Calculated properties

InAlPAs [Pmm2] was studied in DFT (LDA), where its computed band gap equals 0.87 eV.
Within GFN1-xTB (tight binding), monoclinic GeSi<sub>13</sub> [#8] (at 0.5 GPa) is found to have a computed band gap of 0.52 eV.
cubic AsLi<sub>3</sub>Se<sub>4</sub> [#215] was studied in hybrid DFT (HSE06), where its computed band gap equals 1.10 eV.
Within DFT (PBEsol), orthorhombic Nb<sub>2</sub>O<sub>8</sub>TiV [#65] is found to have a computed band gap of 0.00 eV.
Within hybrid DFT (HSE06), TiMoTaC3 [P3m1] (at 12 GPa) is found to have a computed band gap of 0.00 eV.
orthorhombic Br<sub>3</sub>I<sub>3</sub>K<sub>2</sub>S [#42] (+1.6% biaxial strain in the (001) plane) was studied in M06-2X, where its computed band gap equals 3.54 eV.
Within DFT (r2SCAN), CsCl-type HfRu (+1.5% uniaxial strain along [111]) is found to have a computed band gap of 0.00 eV.
cubic Co<sub>8</sub>In<sub>3</sub>Mn<sub>4</sub>Zn [#221] (+0.5% biaxial strain in the (110) plane) was studied in hybrid DFT (HSE06), where its computed band gap equals 0.00 eV.
hexagonal xenon [#194] was studied in HISS+SOC, where its computed band gap equals 7.39 eV. When Xe (solid) is measured, the band gap is 9.28 eV (Wannier exciton series limit, exciton absorption spectra).
Within vdW-DF-cx, rhombohedral CoSi<sub>2</sub>Ti<sub>2</sub>V [#160] is found to have a computed band gap of 0.00 eV.
rhombohedral Fe<sub>3</sub>Ta<sub>2</sub>V [#166] (+1.5% biaxial strain in the (0001) plane) was studied in DFT (LDA), where its computed band gap equals 0.00 eV.
monoclinic F<sub>8</sub>MgO<sub>2</sub>V<sub>2</sub> [#12] (-2% biaxial strain in the (001) plane) was studied in CAM-B3LYP, where its computed band gap equals 8.86 eV.
layered perovskite potassium tetrafluoronickelate was studied in hybrid DFT (HSE06) (remark: not the ground state), where its computed band gap equals 5.34 eV.
Within LC-ωPBE, orthorhombic BiCdPSr<sub>2</sub> [#36] (on the lattice of Ca2CdPBi) is found to have a computed band gap of 5.20 eV.
orthorhombic In<sub>5</sub>PRu<sub>6</sub> [#71] was studied in DFT (PBEsol), where its computed band gap equals 0.00 eV.
Within DFT (PBEsol), Ni3Au [P63/mmc] (on the lattice of Ni3In) is found to have a computed band gap of 0.00 eV.
IrPd3 [Pm-3m] was studied in hybrid DFT (HSE06), where its computed band gap equals 0.00 eV.
trigonal Al<sub>3</sub>Cd<sub>2</sub> [#164] was studied in hybrid DFT (HSE06), where its computed band gap equals 0.00 eV.
Within HISS+SOC, triclinic C<sub>8</sub>H<sub>8</sub>O<sub>2</sub>Te<sub>2</sub> [#2] (at 3 GPa) is found to have a computed band gap of 0.00 eV.
monoclinic PtS<sub>4</sub>Se<sub>2</sub>Ti<sub>2</sub> [#8] was studied in HSE06+D3(BJ), where its computed band gap equals 0.98 eV.
rhombohedral Al<sub>3</sub>CuIr<sub>3</sub> [#160] (-3.6% biaxial strain in the (10-10) plane) was studied in DFT (PBEsol), where its computed band gap equals 0.00 eV.
trigonal Al<sub>3</sub>As<sub>6</sub>Ga<sub>2</sub>In [#156] was studied in hybrid DFT (HSE06), where its computed band gap equals 1.39 eV.
orthorhombic Ag<sub>6</sub>AlMg<sub>5</sub> [#71] was studied in hybrid DFT (HSE06), where its computed band gap equals 0.00 eV.
Within DFT (r2SCAN), cubic CrO<sub>6</sub>Pb<sub>2</sub>W [#225] (+1.6% uniaxial strain along [110], other dimensions held) is found to have a computed band gap of 0.00 eV.
Within DFT (r2SCAN), tetragonal Co<sub>3</sub>Ir<sub>2</sub> [#139] (remark: doubtful) is found to have a computed band gap of 0.00 eV.
corundum-type indium sesquioxide (+4.5% shear strain between [1-100] and [11-20]) was studied in DD-RSH-CAM, where its computed band gap equals 3.51 eV. In the lab, unstrained In2O3 (corundum (α), R-3c) shows an optical gap of 3.7 eV.
Within DFT (r2SCAN), monoclinic Cd<sub>2</sub>HgMg<sub>2</sub>Te<sub>5</sub> [#8] (+1% biaxial strain in the (001) plane) is found to have a computed band gap of 1.37 eV.
triclinic C<sub>28</sub>H<sub>26</sub>N<sub>4</sub>S<sub>4</sub> [#2] (at 3 GPa) was studied in HSE06+D3(BJ) (remark: doubtful: the cell isn't fully relaxed), where its computed band gap equals 1.10 eV.
Within hybrid DFT (HSE06), D019 trititanium aluminide (+3.6% shear strain between [1-100] and [0001]) is found to have a computed band gap of 0.00 eV. Experiment gives unstrained Ti3Al (P63/mmc) a band gap of 0 eV (metallic, no gap).
BaHfAsPO8 [Cm] was studied in hybrid DFT (HSE06), where its computed band gap equals 6.51 eV.
Within hybrid DFT (HSE06), Sc2CuGaO5 [P3m1] is found to have a computed band gap of 0.36 eV.
Within WC, monoclinic MnO<sub>4</sub>Zr [#14] is found to have a computed band gap of 0.73 eV.